Computed values

## Au3Cu (Pm-3m), +2% biaxial strain in the (110) plane, other dimensions held
DFT (PBEsol) results
remark: without LO-TO splitting
highest zone-center phonon frequency: 153 cm-1

## Ag2ScGaSe4 (silver scandium gallium selenide) (#82)
HSE06 hybrid DFT results
remark: without LO-TO splitting
highest zone-center phonon frequency: 276 cm-1

## Li2Hg2PSb (R3m)
r2SCAN meta-GGA results
remark: without LO-TO splitting
highest zone-center phonon frequency: 294 cm-1

## Cs2SeN2 (#166)
PET-MAD-S 1.6+D3(BJ) (machine-learned potential) results
remark: without LO-TO splitting
highest zone-center phonon frequency: 2324 cm-1

## chalcopyrite zinc tin nitride, under 2.5 GPa pressure
SevenNet-l3i5+D3(BJ) (machine-learned potential) results
remark: without LO-TO splitting
highest zone-center phonon frequency: 669 cm-1

## Cd4SeTe3 (#6), (001) in-plane biaxial strain of -1.5%, no out-of-plane cell relaxation
HSE06 hybrid DFT results
remark: without LO-TO splitting
highest zone-center phonon frequency: 180 cm-1

## InGaAsBi (#24)
r2SCAN meta-GGA results
remark: without LO-TO splitting
highest zone-center phonon frequency: 221 cm-1

## Li2NaAuO (lithium sodium gold oxide) (#123)
PBEsol+D3 results
remark: without LO-TO splitting
highest zone-center phonon frequency: 520 cm-1

## SrCa3S4 (R-3m)
DFT-LDA results
remark: without LO-TO splitting
highest zone-center phonon frequency: 335 cm-1

## Hf-Mn-Au-Rh compound HfMnAuRh (#216), constrained to the HfMnRuRh lattice
r2SCAN meta-GGA results
remark: without LO-TO splitting
highest zone-center phonon frequency: 217 cm-1

## BaKAuF6 (C2)
HSE03 results
remark: without LO-TO splitting
highest zone-center phonon frequency: 641 cm-1

## Sn3NO4F3 (#146)
r2SCAN meta-GGA results
remark: without LO-TO splitting
highest zone-center phonon frequency: 1356 cm-1